Calculated properties

Task: estimate the ωB97X-D3(BJ) result for the post-reaction complex of the ligand exchange GaF₃ + BBr₃ → GaBrF₂ + BBr₂F in the gas phase (S = 0).
Answer: B-F internuclear distance for the bond formed in going from reactants to products 1.35 angstrom and boron-fluorine bond order from Mayer analysis for the bond that the reaction forms 1.08

Task: estimate the DFT (r2SCAN) result for an ordered alloy with Al on 1 of 16 W sites in W (Im-3m) (neutral W15Al cell of symmetry Pm-3m, in tension along [100], other stresses relaxed).
Answer: length of the most stretched W–W bond at 0% tensile strain 3.177 angstrom, length of the most stretched W–W bond at 1% tensile strain 3.211 angstrom, length of the most stretched W–W bond at 2.5% tensile strain 3.262 angstrom, length of the most stretched W–W bond at 5% tensile strain 3.346 angstrom, length of the most stretched W–W bond at 7.5% tensile strain 3.433 angstrom and length of the most stretched W–W bond at 10% tensile strain 3.519 angstrom

Task: estimate the r²SCAN+rVV10 result for the etch step *TiCl + *O + HF(g) + H2O(g) → *TiCl-F + *O-H + H2O(g) (HF splitting its H-F bond over TiCl and O, with H2O as the proton's relay) on chlorinated rutile TiO2(110), with 2.6 terminal Cl and 2.6 bridging Cl per nm² (1.15 nm² cell) (remark: includes the strain of a crowded layer; sensitive to the slab's thickness).
Answer: zero-point contribution to E_coads of both molecules before reaction 0.18 eV

Q: What does r²SCAN-D4/SMD//B3LYP-D4 give for the combined attack of H₃PO₄(aq) and H₃O⁺(aq) that cleaves the Si–N bond in silicon nitride modeled as the cluster Si(NHSiH₃)₂(NH₂)-NHSiH₃ (1 M pre-complexed etchant, +3 explicit H2O, associative route) (remark: this method missed its lab check; ωB97M-V's Si-N barriers are far below those from measured etch rates)?
A: The Gibbs free energy of activation ΔG‡ at 25 °C for the greatest climb from the reactants or any previously reached minimum is 40.4 kJ/mol and the log10 of the reaction rate per bond in 1/s from the Eyring equation at 25 °C with the preassociated etchant complex at 1 M is 5.7.

Task: estimate the r²SCAN+rVV10 result for the band of the symmetric Si-C stretch of CH3 bonded to Si (mixed with the symmetric Si-O stretch of O bonded to two Si; one mode per cell) at the reacting site after the step O-H* + SiMe3(NMe2) → O-SiMe3* + HNMe2 on α-quartz SiO₂(101̄0), vicinal silanol density 7.6 nm⁻² (cell area 1.3 nm²) (remark: such values missed their lab check in r2SCAN+rVV10; the product may have lower forms; less sure, as it couples to atoms that were held).
Answer: harmonic vibrational frequency 599 cm-1 and ω_harm (D in place of H) 549 cm-1

Task: estimate the DFT (r2SCAN) result for an Asᵢ center in zinc-blende GaAs (M_tot = 0 μ_B at q = +1, M_tot = 1 μ_B at q = 0, metastable state at q = +1) (remark: such energies were too low in their lab check).
Answer: Eem for electron capture at q = +1 (vertical, if radiative) 0.65 eV, vertical photoionisation energy for electron release from charge state 0 0.95 eV and vertical hole photoionization energy of the defect in charge state +1 0.30 eV

Task: estimate the DD-PBE0 on HSE06 geometries result for Mg_Ga–As_N in wurtzite GaN (P6₃mc) (charge 0, spin 1/2, about C3v symmetry, nucleus: As with 3 Ga at 2.28 to 2.29 Å and 1 Mg at 2.52 Å, part of the defect and with the most spin) (remark: the isotropic part lacks core polarization).
Answer: ⁷⁵As isotropic hyperfine coupling constant a_iso 92.7 MHz and axial hyperfine interaction parameter b for ⁷⁵As (where A∥ = a + 2b) 202 MHz

Task: estimate the LAK on r²SCAN geometries result for the nearest metal to an H on metal at interstitial H (charge -1) in amorphous In-Ga-Zn oxide (In:Ga:Zn = 2:3:1) (remark: such values missed their lab check; a learned potential made the glass; most sites include a lasting rearrangement of the glass; most sites probably have a lower form).
Answer: mean absolute ⁷¹Ga NQCC (C_Q) across 15 sites where that atom is Ga 19.8 MHz, minimum absolute ⁷¹Ga quadrupolar coupling constant C_Q among 15 sites where that atom is Ga 10.2 MHz, largest absolute ⁷¹Ga NQCC (C_Q) across 15 sites where that atom is Ga 35.5 MHz, 1σ spread in the absolute ⁷¹Ga quadrupole coupling constant C_Q across 15 sites where the atom is Ga 8.0 MHz, mean absolute ⁷¹Ga quadrupolar coupling constant C_Q for the 7 GaO_3H_1 sites 21.4 MHz and mean absolute ⁷¹Ga quadrupolar coupling constant C_Q for the 6 GaO_4H_1 sites 16.9 MHz

Q: What does hybrid DFT (HSE06) give for oxygen vacancy near the a-Al₂O₃/a-SiO₂ interface (5.2 Å into the a-Al₂O₃ from interface 1) (remark: one site in one model; the glass itself may hold the carrier; includes a wider rearrangement of the stack; the carrier is trapped on other atoms nearby; this method missed its lab check)?
A: The (0/-2) charge transition level above the VBM of amorphous Al₂O₃ is 5.13 eV.

Q: What does r²SCAN+rVV10 give for a gain peak (mostly the symmetric C-H stretch of CH3 bonded to Si) in the infrared difference spectrum (after less before, reacting groups only, field normal to the surface, 20 cm-1 line width) of the step SiMe3* → SiMe2* + Me* (earlier: SiMe3(NMe2) dissociates at its bond to NMe2) on bare Ru(0001) (1.0 nm² cell) (remark: not checked against measurements; the product may have lower forms)?
A: The IR intensity gain per cell, expressed as a single line of equal peak height is 7.8 km/mol.

Task: estimate the rev-vdW-DF2 result for Rh(hfac)(CO)2 adsorbed on Rh(211) precovered with 5.6 O per nm² (1.78 nm² cell, hfac: hexafluoroacetylacetonate).
Answer: d_max(C-F) within the adsorbate 1.36 angstrom

Task: estimate the hybrid DFT (HSE06) result for Zr_Al–N_O in alpha-Al₂O₃ (charge -1, spin 1/2, about C1 symmetry, nucleus: Al with 6 O at 1.81 to 1.99 Å, 3.58 Å from the atom with the most spin) (remark: the isotropic part lacks core polarization).
Answer: a_iso(²⁷Al) 15.1 MHz and ²⁷Al dipolar hyperfine coupling b (A∥ = a_iso + 2b) 0.77 MHz

Q: What does r²SCAN+rVV10 give for Al-doped polar orthorhombic Hf₀.₂₅Zr₀.₇₅O₂ (Pca2₁) with Al on 6.25% of cation sites and charge-compensating vacancies on 1.56% of O sites (relaxed lattice parameters and positions (zero stress), one Zr₂₃Hf₇Al₂O₆₃ SQS, no configurational averaging)?
A: The effective CN of O is 3.3 and the average bond length of O is 2.115 angstrom.

Task: estimate the DFT (r2SCAN) result for an O atom (bonded to 3 Ga and 1 Zn; 2.93 Å from the defect) at an O vacancy holding one H (charge +1; as H on metal; the missing O was bonded to 2 Ga and 1 Zn; nearest metals Ga at 1.8 Å, Ga at 2.7 Å, Zn at 3.0 Å, Zn at 3.5 Å and Ga at 3.6 Å) in amorphous oxide of Ga and Zn in the atomic ratio 1:1 (remark: such values missed their lab check; a learned potential made the glass).
Answer: C_Q (e²qQ/h) of ¹⁷O 3.27 MHz and asymmetry parameter η of the electric field gradient tensor 0.78

Q: What does DFT (r2SCAN) give for Ge_Al–C_N in 2H-AlN (q = -2) (remark: such values missed their lab check, which had only other elements)?
A: The ΔEB(Al 2p) relative to the perfect crystal (initial state, mean of 3 atoms 2.5 Å from the defect centre) is -1.22 eV, the initial-state ΔBE(Al 2p) vs. defect-free crystal (single atom at r = 3.2 Å from defect center) is -0.82 eV, the ΔEB(Al 2p) relative to the perfect crystal (initial state, mean of 2 atoms 3.6 Å from the defect centre) is -0.95 eV and the ΔEB(Al 2p) relative to the perfect crystal (initial state, mean of 2 atoms 3.7 Å from the defect centre) is -0.80 eV.

Task: estimate the HSE06 on r²SCAN geometries result for a Zn atom (bonded to 4 O at 1.91 to 2.02 Å) in amorphous oxide of In and Zn in the atomic ratio 1:5 (defect-free, melt-quenched sample 5) (remark: such values missed their lab check; a learned potential made the glass).
Answer: ⁶⁷Zn C_Q -16.2 MHz

Task: estimate the rev-vdW-DF2 result for the band of the antisymmetric deformation of GeH3 bonded to Ge (mixed with the antisymmetric deformation of GeH3 bonded to Si; 2 modes per cell) at the reacting site after the step Ge2H6(g) → GeH3* + GeH3* (at the two atoms of one dimer (bare Si and bare Ge)) on otherwise H-terminated Si(001)-2×1 (cell area 2.4 nm²) (remark: the product may have lower forms).
Answer: intensity-weighted centroid of the harmonic frequencies 846 cm-1

Q: What does optB86b-vdW on r²SCAN geometries give for Fe diffusion via vacancies in RhAl (Pm3̄m) (substitutional on the Rh site, paired with V_Rh) (remark: the same calculation in r2SCAN missed its lab check; an upper bound)?
A: The Q at fixed vacancy concentration is 3.86 eV.

Task: estimate the result of a mean-field microkinetic model on r²SCAN+rVV10//rev-vdW-DF2 (worse than guessing on published processes) for thermal ALD of CuAl2 on Al-terminated θ-CuAl2(001) from Cu(dmap)2, then Al(N(CH3)2)3, then H2 (doses: 10 Pa for 2 s then 100 Pa for 10 s then 100 Pa for 10 s, with 5 s purges, dmap: 1-dimethylamino-2-propoxide) (remark: this model missed its lab check; the precursor already loosens a ligand as it lands; the model has no sink for the precursor's carbon, so any that stays limits growth; saturation is unsure, as dense layers rebuild the surface; no growth of CuAl2, with solid C favoured; that may be false, as this functional puts deposition too far uphill; the co-reactant alone keeps depositing its own metal; not yet steady).
Answer: net number of Cu atoms deposited per unit area per cycle at 200 °C 0.027 atoms/nm²

Q: What does ωB97M-V/SMD//B3LYP-D4 with no outer waters give for the aqueous conversion of [Sn(C2H8NO)2(OH)2]²⁺ (distorted seesaw, singlet, ligand bound by 2 alcohol OH, protonated at amine N ×2 and coordinated alcohol O ×2) to [Sn(C2H7NO)2]²⁺ (seesaw, singlet, ligand bound by 2 alcohol OH and 2 amine N, protonated at coordinated alcohol O ×2) (balanced by liquid water; ligand, in any protonation state: ethanolamine) (remark: not checked against measurements)?
A: The ΔG⦵ at 25 °C is -10.7 kJ/mol.

Q: What does hybrid DFT (HSE06) give for a N_O center in ferroelectric orthorhombic HfO₂ (3-coordinate O site, mean O–Hf bond length 2.10 Å, spin-only moments 0 μB (charge +1) and 1 μB (charge 0))?
A: The (0/+) CTL above the VBM is 1.79 eV and the (0/+) CTL below the CBM is 4.30 eV.

Q: What does r²SCAN+rVV10 give for a single Br atom on free-standing monolayer 1H-WS₂ with two S vacancies, one per face, as close together as possible (remark: bonds of the sheet break open; new bonds form within the sheet; an electronic state is unsure; the atom probably desorbs more easily than it passes)?
A: The ΔE_ZPE for permeation through the sheet, starting from the adsorption site is 0.00 eV.

Task: estimate the optB88-vdW on rev-vdW-DF2 geometries result for an ordered monolayer of the phosphonic acid C11H26NO3P (R-PO(OH)2 → RPO3H* + ½ H2, R = 11-aminoundecyl) on unmodified tantalum (110) (remark: not checked against measurements; a small difference, which magnifies errors).
Answer: differential reaction energy per molecule from 3.72 to 4.35 molecules/nm² (negative = favorable) -4.6 eV and differential reaction energy per molecule from 4.35 to 5.21 molecules/nm² (negative = favorable) -4.0 eV

Task: estimate the HSE06 on r²SCAN geometries result for an O atom (bonded to 1 In, 1 Ga and 1 Zn at 1.83 to 2.15 Å) (the higher in coupling of 2 such) in amorphous In-Ga-Zn oxide (In:Ga:Zn = 3:2:1) (defect-free, quenched sample 7) (remark: such values missed their lab check; a learned potential made the glass).
Answer: C_Q (e²qQ/h) of ¹⁷O 6.11 MHz

Task: estimate the LAK on r²SCAN geometries result for an H atom (neighbours Ga at 1.64 Å (which has 3 O), In at 2.11 Å (5 O); nearest O at 2.73 and 2.76 Å) at an O vacancy holding two H (charge 0; as two H on metals; the missing O was bonded to 3 In and 1 Ga; nearest metals Ga at 1.9 Å, In at 2.3 Å, In at 2.4 Å, In at 2.8 Å and Zn at 3.3 Å) in amorphous InGaZnO4 of low density (5.53 g/cm³) (remark: such values missed their lab check, which had only other elements; a learned potential made the glass; includes a lasting rearrangement of the glass).
Answer: ²H C_Q 0.065 MHz and asymmetry parameter η of the electric field gradient tensor 0.32

Task: estimate the r²SCAN ΔSCF on r²SCAN+rVV10 geometries result for a surface Al atom (bonded to 2 Al, and to 3 F and Cl of the adsorbate; 1.9 Å above the adsorbate-free surface's top heavy atom) beside reacted ClF3 (split into Cl (on Al) and 3 × F (on Al)) on Al(111) (clean surface) (0.91 nm⁻² coverage) (remark: its lab check passed, but had no case like this; other products may be lower).
Answer: BE(Al 2p3/2) relative to the Fermi edge with single-line experimental calibration 74.50 eV, Al 2p3/2 binding energy shift relative to the substrate peak 1.85 eV, initial-state term of ΔEB(Al 2p3/2) relative to the substrate line 1.00 eV and final-state (screening) contribution to the Al 2p3/2 binding energy shift from the substrate line 0.85 eV

Q: What does DFT (r2SCAN) give for Si migration by the interstitial mechanism in rhombohedral LaAlO3 (R-3c) (path: the lowest for long-range travel, charge 0) (remark: rough, as the host's stress is far from linear; depends on the cell's size; a rival form or path lies close; not checked against measurements)?
A: The migration barrier at a hydrostatic volumetric strain of -1.5% is 1.818 eV and the migration barrier at a hydrostatic volumetric strain of +1.5% is 1.291 eV.

Task: estimate the DD-PBE0 on r²SCAN geometries result for a single Mo impurity atom in glassy SiOₓ with x = 1.75 (charge state +3, EF at midgap, averaged over the lowest-energy site of each cell) (remark: not checked against measurements; the glass is a bond-switching model).
Answer: E_sol (ref. free Mo atom) 4.37 eV

Q: What does DFT (r2SCAN) give for an extra Sc atom in hydrogenated amorphous silicon carbide (SiC:H) with 42% H (charge +3, Fermi level at mid-gap, mean over cells' lowest sites) (remark: not checked against measurements; the glass is a bond-switching model; charge or spin leaves the guest in some cells; the glass settled further in some cells)?
A: The E_sol (ref. bulk Sc) is 4.27 eV and the E_sol (ref. free Sc atom) is 0.26 eV.

Q: What does DFT (r2SCAN) give for an In atom (bonded to 6 O; 3.60 Å from the defect) at an O vacancy holding one H (charge -1; as H on metal; the missing O was bonded to 4 Zn; nearest metals Zn at 1.6 Å, Zn at 1.6 Å, Zn at 1.8 Å, Zn at 2.1 Å and Zn at 3.3 Å) in amorphous oxide of In and Zn in the atomic ratio 1:2 (remark: such values missed their lab check, which had only other elements; a learned potential made the glass; it may ionize in a larger cell; metals trap two of the electrons, and in HSE06 such forms are almost never as stable as charge +1)?
A: The ¹¹⁵In quadrupolar coupling constant C_Q is -267 MHz and the asymmetry parameter η of the electric field gradient tensor is 0.76.

Q: What does B3LYP-D4/C-PCM give for the third transition state in the aqueous cleavage of the Si-O bond of Si(OH)2F-OH by acid hydrolysis with H3O⁺ (3 further explicit waters, etchant at 1 mol/L, associative path; at this point: H transfer)?
A: The silicon–oxygen separation along the bond to the leaving group is 1.910 angstrom and the magnitude of the imaginary wavenumber is 438 cm-1.

Q: What does hybrid DFT (HSE06) give for near-interface P vacancy in a pseudomorphic In₀.₅Ga₀.₅As/InP(001) heterostructure (depth 2.3 Å in InP from interface 1, 4 In nearest neighbours) (remark: one site in one model; shallow levels aren't counted)?
A: The stable charge state across the In₀.₅Ga₀.₅As band gap is 1 e.